Task: estimate the SevenNet-0 (machine-learned potential) result for Cu₅AgTa₂ [P4/mmm].
Answer: lowest Γ-point phonon frequency excluding acoustic modes (imaginary reported as negative) 38.14 cm⁻¹

Task: estimate the DFT-r2SCAN result for La₂Rb₂SSe₃ [P3m1] (keeping the Cs₂La₂SSe₃ lattice) (remark: without LO-TO splitting).
Answer: ω_max(Γ) 226 cm⁻¹

Task: estimate the DFT-r2SCAN result for Ga₂In₂As₃Sb [R3m].
Answer: lattice parameter a 4.250 angstrom, c 41.70 angstrom, density 5.465 g cm⁻³ and mean nearest-neighbour distance 2.564 angstrom

Q: What does DFT-PBEsol give for GaCu₂AgS₄ [I-42m]?
A: The V/N is 18.8 Å³/atom.

Q: What does r2SCAN+D3(BJ) give for Na2TlNbO4 [I-42m] (-2% biaxial strain in the (001) plane)?
A: The lowest Γ-point phonon frequency excluding acoustic modes (imaginary reported as negative) is 33.49 cm⁻¹, the orientationally averaged electronic relative permittivity ε_r,∞ is 3.683, the long-wavelength index of refraction (isotropic average) is 1.919 and the birefringence n_∥ − n_⊥ relative to the optic axis is -0.052.

Q: What does DFT-HSE06 give for LaAu2Zn2 [I4/mmm] (+1.5% uniaxial strain along [001])?
A: The lowest Γ-point phonon frequency excluding acoustic modes (imaginary reported as negative) is 58.82 cm⁻¹.

Task: estimate the DFT-HSE06 result for LaCo2GeP [I4mm].
Answer: average DOS within approximately ±0.2 eV of the Fermi level 0.430 states/eV per atom, spin polarisation in the vicinity of the Fermi level -34.85 % and largest on-site spin moment 1.549 Bohr magnetons

Q: What does PET-OMAD-S (machine-learned potential) give for GaInZnGeN₄ [Pm]?
A: The V/N is 12.4 Å³/atom.

Task: estimate the AM05 result for ordered W₀.₂₅Mo₀.₇₅C [P-6m2].
Answer: average DOS within approximately ±0.2 eV of the Fermi level 0.208 states/eV per atom

Q: What does PET-MAD-S 1.6 (machine-learned potential) give for Ge₃SnS₂Se₂ [Cmmm]?
A: The VRH shear modulus G is 34.09 GPa, the VRH-averaged elastic modulus E is 85.08 GPa, the Poisson's ratio ν_H in the Hill approximation is 0.248, the aggregate compressional wave velocity V_P is 4.442 km s⁻¹, the v_t (polycrystal) is 2.571 km s⁻¹ and the Debye temperature (elastic) is 301.0 K.

Task: estimate the DFT-r2SCAN result for Nb₅Ti [Cmmm] (at a pressure of 2.5 GPa).
Answer: lowest Γ-point phonon frequency excluding acoustic modes (imaginary reported as negative) 92.36 cm⁻¹

Task: estimate the PET-OMAD-S (machine-learned potential) result for V5Ag [Cmmm].
Answer: lowest Γ-point phonon frequency excluding acoustic modes (imaginary reported as negative) 112.0 cm⁻¹

Q: What does DFT-r2SCAN give for Sc₂AgAsSe₂ [I-4m2]?
A: The m_h* (harmonic average over directions) is 0.970 mₑ.

Q: What does rMS-RPBEl give for VMoS₄ [P-6m2]?
A: The average DOS within approximately ±0.2 eV of the Fermi level is 0.149 states/eV per atom, the spin polarisation in the vicinity of the Fermi level is -67.01 % and the largest on-site spin moment is 0.977 Bohr magnetons.

Q: What does DFT-PBEsol give for V₂Sr₂BaO₈ [R3m]?
A: The formation enthalpy is -2.92 eV per atom.

Q: What does DFT-PBEsol give for ZrHfWO₆ [P312]?
A: The formation enthalpy is -2.71 eV per atom.

Q: What does DFT-r2SCAN give for Ag5Al [P4/mmm] (remark: without LO-TO splitting)?
A: The ω_max(Γ) is 243 cm⁻¹.

Task: estimate the r2SCAN+D3(BJ) result for Bi₂Ba₂O₂Te₃ [C2/m].
Answer: orientationally averaged electronic relative permittivity ε_r,∞ 10.21 and long-wavelength index of refraction (isotropic average) 3.195

Task: estimate the HLE16 result for RhSrKH₆ [F-43m] (ε_biax = +2% in the (110) plane).
Answer: calculated min. direct gap 3.757 eV

Q: What does DFT-HSE06 give for In₂RhSc₃ [P4/mmm] (remark: without LO-TO splitting)?
A: The ω_max(Γ) is 264 cm⁻¹.

Task: estimate the DFT (LDA) result for In₂Ti₃Mg₃ [Amm2].
Answer: calculated energy band gap 0.00 eV

Q: What does DFT-PBEsol give for GaCu₅ [Cmmm]?
A: The V/N is 11.8 Å³/atom.

Q: What does HISS give for AlLa₂Si₂ [Immm]?
A: The average DOS within approximately ±0.2 eV of the Fermi level is 0.467 states/eV per atom, the VRH shear modulus G is 56.87 GPa, the VRH-averaged elastic modulus E is 137.3 GPa, the Poisson's ratio ν_H in the Hill approximation is 0.207, the aggregate compressional wave velocity V_P is 5.476 km s⁻¹ and the v_t (polycrystal) is 3.329 km s⁻¹.

Task: estimate the DFT-HSE06 result for SnCaAg₂Cl₆ [R3] (remark: doubtful).
Answer: electron band mass 4.27 mₑ